DFT results

Substitutional F in C (Fd-3m) (net charge -1, S = 1 spin state, roughly trigonal (C_3v)) was studied in r²SCAN on HSE06 geometries, where its net spin on all the C atoms equals 1.87 electrons and its net spin on all the F atoms equals 0.13 electrons. Within r²SCAN on HSE06 geometries, Cr on Si's site in 4H-SiC (P63mc) (4H polytype, charge 0, spin 1, on the quasi-cubic site of Si, about C3v symmetry) is found to have a net spin on all the C atoms of -0.21 electrons, a net spin on all the Cr atoms of 2.08 electrons and a net spin on all the Si atoms of 0.13 electrons. Interstitial C in monoclinic HfO2 (P21/c) (charge -1, spin 1/2, about C1 symmetry) was studied in DD-PBE0 on HSE06 geometries (remark: this charge is never the stable one), where its net spin on all the C atoms equals 0.59 electrons, its net spin on all the Hf atoms equals 0.10 electrons and its net spin on all the O atoms equals 0.30 electrons.